Calculated properties

compound; symmetry; method; result
Pu3Al; Pm-3m; r²SCAN; "bare Drude plasma energy 3.18 eV; ħω of the lowest plasmon 11.74 eV; plasmonic quality factor −ε1/ε2 at 633 nm 0.18; solar absorptance of an opaque sample 39 %; daylight transmission at 10 nm thickness 18 %; mean imaginary dielectric constant ε₂ due to interband transitions at wavelengths of 800 to 2500 nm 41"
ZnTa4Te4Se4; F-43m; r²SCAN+rVV10; "energy above the hull (EAH) 0.0 meV/atom; cohesive energy 5.00 eV/atom; volumetric mass density 8.35 g/cm3; ΔEf with SOC -0.694 eV/atom"
La2Pd4Sb3P; P-4m2; HSE06; calculated SOC-corrected band gap 0.00 eV
Cr5Co6Ru; Cmmm; r²SCAN; net magnetization 1.6 Bohr magnetons per atom